Simulation summary

Ti2CN (P3m1), -1.2% uniaxial strain along [0001] by PET-OMat-S (machine-learned potential) → cell volume per atom 9.8 Å3/atom
Cd3SeTe2 (I-4m2, no. 119), +0.8% equibiaxial strain in (001) by DFT (PBEsol) → cell volume per atom 32.3 Å3/atom